Computed values

PET-OMat-S (machine-learned potential) gives Al3 Co1 Cu2 Sc2 Zr1 (space group Amm2) a bulk modulus of 103 GPa.
MACE-MPA-0 (machine-learned potential) predicts that a neutral indium antisite on the gallium site (InGa) in Ga1 In1 N4 Sc2 (space group R3m) (32-atom cell, chemical potentials of the pure elements) has a formation energy of 0.80 eV.
HSE12s gives Fe2 Mn1 Ni1 (space group P3m1) a density of states within about 0.2 eV of the Fermi level of 0.278 states/eV per atom, a spin polarisation near the Fermi level of -20.62 % and a largest spin moment on one atom of 4.058 μB.
r2SCAN0 predicts that Fe2 O6 Sr1 (space group P-31m) has a magnetic moment of 0.67 μB per atom.
r2SCAN gives the (001) facet of Al1 Co1 (space group P2_13) (9.1 Å thick film) a calculated band gap of 0.00 eV. As measured, bulk Al1 Co1 (Pm-3m) has a band gap of 0 eV (metallic, no gap).
LDA gives Mn2Ge (space group Fmmm) a calculated band gap of 0.00 eV.
optB88-vdW gives B4 Ni1 Pd7 (space group Cm) (remark: doubtful: it includes the strain energy of another functional's geometry) an energy of mixing from Pd2B and Ni2B in the Pnnm structure of 32.34 meV/atom.
WC gives a neutral lithium antisite on the titanium site (LiTi) in O3-LiTiS2 (52-atom cell, chemical potentials of the pure elements) (remark: doubtful: it includes the strain energy of another functional's geometry) a formation energy of 0.86 eV.
PBEsol predicts that Hf1 Te1 (space group P-6m2) has a density of states within about 0.4 eV of the Fermi level of 0.188 states/eV per atom.
PBEsol predicts that Ba1 Hf1 O6 Pb1 Zr1 (space group Cm) has an electron effective mass of 0.42 electron masses.
PBEsol gives Ag3 Sn1 (space group I4/mmm) a density of states within about 0.2 eV of the Fermi level of 0.281 states/eV per atom and a mean Fermi velocity of 9.338 10⁵ m/s.
vdW-DF gives a (10-10)-cut slab of N1 O2 Zr8 (ca. 12 Å thick, in the ordered crystal's own setting, outermost O sites occupied by Se) a work function of 3.11 eV.